Calculated properties

1. tungsten silicide WSi2 (space group No. 139), W-site Ti (Ti_{W}): r²SCAN relaxation volume V_rel calculated with a supercell of 225 lattice sites 1.0 Å3, separation between the defect atom and its nearest Si neighbour 2.58 Å, Bader net charge of the titanium atom forming the defect 1.17 e
2. decomposition of surface-bound CH3CH2CH2 to surface-bound CH3CH2CH and hydrogen adatom on Ru(10-11): RPBE//rev-vdW-DF2 (remark: not checked against measurements) ΔE of reaction with adsorbates at infinite separation -0.58 eV
3. substitutional fluorine impurity (F_O) in an amorphous oxide of Ga and Zn in the atomic ratio 1:5, on O site, pre-defect bond distances 1.87 Å to Ga and 2.02/2.03/2.12 Å to Zn: HISS (remark: a learned potential made the glass; not checked against measurements; one site in one model; the ion has left its site, so it's more like an interstitial near a neutral vacancy) E_c − ε(+1/-1) -0.11 eV
4. amorphous gallium zinc oxide with an atomic Ga:Zn ratio of 1:1, Ga atom (bonded to 4 O; 3.66 Å from the defect) at interstitial H (charge -1; as H on metal; nearest metals Zn at 1.6 Å, Ga at 2.2 Å, Ga at 2.4 Å, Ga at 2.9 Å and Ga at 3.0 Å): r²SCAN (remark: such values missed their lab check; a learned potential made the glass; usually not the lowest form at this charge) gallium-71 quadrupolar coupling C_Q -20.5 MHz, electric-field-gradient (EFG) asymmetry η 0.23
5. a-InGaZnO4 obtained at a quenching rate of 3 K ps⁻¹, O atom (neighbours Ga at 1.82 Å (which has 4 O), Zn at 2.04 Å (4 O), In at 2.15 Å (5 O); 4.0 Å from the defect) at an O vacancy (charge 0; the missing O was bonded to 2 In and 1 Zn; nearest metals Zn at 1.6 Å, In at 1.9 Å, In at 1.9 Å, Ga at 3.3 Å and Zn at 3.6 Å): r²SCAN (remark: not checked against measurements; a learned potential made the glass; with the core hole its sign may differ) O 1s XPS binding energy shift (initial-state approximation) referenced to the mean of all O sites in the defect-free film -0.15 eV, change in the atom's initial-state O 1s binding energy on introducing the defect -0.15 eV
6. beta-Si3N4 (space group No. 176), pair made of Si-site Ti and the N vacancy (Ti_{Si}–V_{N}), charge -2, spin 1/2, on the N site with 3 Si at a mean 1.74 Å, about Cs symmetry, nucleus: Ti with 3 N at 2.00 to 2.02 Å, part of the defect and with the most spin: DD-PBE0 on HSE06 geometries (remark: not checked against measurements) C_Q(⁴⁷Ti) 46.9 MHz
7. O-covered TiN(111) (1 ML O in the sites the next N layer would occupy), 1/3 of the O carrying H, reaction O-H* + Hf(NMe2)4 → O-Hf(NMe2)3* + HNMe2 (with further changes of bonds; Hf(NMe2)4 = tetrakis(dimethylamido)hafnium), 0.93 nm² of surface per supercell: RPBE//r²SCAN+rVV10 (remark: not checked against measurements; other bonds change too) overall energy change of reaction from isolated reactants to isolated products -1.26 eV
8. wurtzite AlN with 12.5% Mg and 4.17% W on the cation sublattice, relaxed lattice parameters and positions (zero stress), one Al40Mg6W2N48 SQS, no configurational averaging: HSE (remark: the same calculation in r2SCAN+rVV10 missed its lab check) in-plane optical dielectric constant (perpendicular to c) 4.37, high-frequency dielectric constant parallel to the c axis 4.67
9. CH3NH2* ⟶ CH2NH2* + H* at the Ni-terminated (100) facet of δ-phase Ni2Si (lattice constants b < a < c): rev-vdW-DF2 (remark: not checked against measurements) ΔE of reaction with adsorbates at infinite separation 0.56 eV
10. non-crystalline SiOCN with 11 atom % H (represented by Si40O40N18C10H14), reaction Si-C + H2O → Si-OH + H-C of one molecule with one Si-C bond, at one 1.98 Å bond picked for a low transition state and for a low product, with the attacked Si bonded to 2 O, 1 N and 1 C, and the leaving C to 2 H and 2 Si at angles of 97°, 109° and 140° to the bond: transition-state theory on r²SCAN+rVV10 (remark: not checked against measurements; the glass is a bond-switching model; no tunnelling or back reaction) base-10 logarithm of the ZPE-inclusive rate prefactor in s⁻¹ at 900 °C 12.8
11. monoclinic HfO2 (space group P21/c), Sc on Hf's site, charge -1, no free-carrier scattering, 1e20 defects/cm³, averaged over directions: r²SCAN + T-matrix and Boltzmann transport (remark: this method missed its lab check on dopants that give free carriers; the defect's scattering is probably a little low; the host's anharmonic force constants fit less well than usual) κ_ph at room temperature for a 20 nm phonon-boundary scattering length 5.07 W/m-K, κ_ph at room temperature for a 100 nm phonon-boundary scattering length 7.86 W/m-K, κ_ph at room temperature for a 1000 nm phonon-boundary scattering length 10.9 W/m-K
12. *TaCl5 + *AlCl3 → *AlCl4 + *TaCl4 on Al-terminated Al3Ta(110): RPBE//rev-vdW-DF2 (remark: this method puts whole depositions too far uphill; the program warned about an electronic state) ΔE of reaction with adsorbates at infinite separation -0.61 eV
13. Ga-substituted perovskite CaTiO3 (1 Ga_Ti + 1 H_i per 8 f.u.), stress-free P1 structure, lowest-energy arrangement identified: r²SCAN+rVV10 (remark: not checked against measurements) largest deviation of O from its ideal lattice site 0.53 Å, mean distance between hydrogen and its coordinating neighbours 0.974 Å, shortest H–X bond (X = any bonded atom) 0.974 Å, effective CN of H atoms 1
14. molybdenum nickel phosphide Mo2Ni6P3 (space group No. 59), at the r2SCAN equilibrium geometry, lattice constants ordered a < c < b: r²SCAN ⟨v_F⟩ 1.86 ×10⁵ m/s
15. gas-phase ion-pair formation e⁻ + AlH2(NEtMe) → AlH2⁻ + NEtMe⁺ (rearranged) + e⁻: r²SCAN-D4//ωB97X-D3(BJ) (remark: not checked against measurements) thermochemical threshold E_th(0 K) 8.17 eV
16. gas-phase dissociation Rh(EtCp)(cod) → Rh(cod) + EtCp, cod: 1,5-cyclooctadiene: PBE0-D3(BJ)//ωB97X-D3(BJ) (remark: not checked against measurements) BDE(0 K) 3.87 eV